InAl2As3 in I-4m2 by r²SCAN -> bulk modulus K 70 GPa
LiCu2PSe4 in I-42m by GGA-PBEsol -> bulk modulus K 56 GPa
In3GaTeSe2S in Cm by HSE06+D3(BJ) -> bulk modulus K 31 GPa
ZrAuZn2 in P4/mmm by PET-OMAD-S (machine-learned potential) -> bulk modulus K 112 GPa
Ti2MoRu in Fm-3m by r²SCAN -> bulk modulus K 205 GPa
InAl4AsPSb3 in Cm by PET-OMat-S (machine-learned potential) -> bulk modulus K 54 GPa
LaPtI in P-3m1 by rVV10 -> bulk modulus K 33 GPa
Ti2RhNi in P4/mmm by r²SCAN -> bulk modulus K 190 GPa